[PBE] intermetallic Ir2CoAl [No. 164], Ni on the Co site, 1 out of 8: lattice constant a = 2.762 Å, lattice constant c = 8.250 Å, mean distance from the doped site to its 12 nearest neighbours = 2.691 Å, change in volume per atom = 0.024 %
[LDA] palladium nickel silicide PdNiSi2 [No. 25], (110)-oriented surface, 9.1 Å thick film (remark: doubtful: it includes the strain energy of another functional's geometry): surface energy = 1.11 J/m2
[PW91] RbC8 [P6/mmm], (10-10) surface, 17.1 Å film: work function = 2.47 eV
[r²SCAN+D3(BJ)] indium gallium aluminum phosphide InGaAlP3 [No. 8] (remark: doubtful: it includes the strain energy of another functional's geometry): energy of formation = -0.53 eV/atom
[vdW-DF2] SiGe [Pmma], (001) surface, 11.2 Å film, hydrogen-capped: electron affinity = 3.82 eV
[PBE] potassium rubidium hafnium chloride KRbHfCl6 [No. 216]: bulk modulus = 11 GPa
[PET-OMAD-S (machine-learned potential)] LuPtSn [P-62m]: energy of formation = -1.08 eV/atom
[PBEsol] Si4GeC3 [P-43m], neutral Si-on-Ge antisite, 32-atom cell, from the pure elements: defect formation energy = -0.40 eV
[PBE] zirconium titanium nitride ZrTiN2 [No. 166], (10-10)-oriented surface, 5.4 Å thick film: surface energy = 2.49 J/m2
[PW91] lanthanum barium tantalum oxide LaBa2TaO6 [No. 12], (010)-oriented surface, 6.1 Å thick film: calculated smallest direct gap = 2.667 eV
[AM05] AgInBi [Imm2], (010) surface, 10.6 Å film (remark: doubtful: it includes the strain energy of another functional's geometry): surface energy = 0.56 J/m2
[r²SCAN+D3(BJ)-ATM] platinum palladium silicide PtPdSi2 [No. 26], Bi on the Si site (next to 4 Pd, 2 Pt and 2 Si), 1 out of 16: density of states within about 0.4 eV of the Fermi level = 0.257 states/eV per atom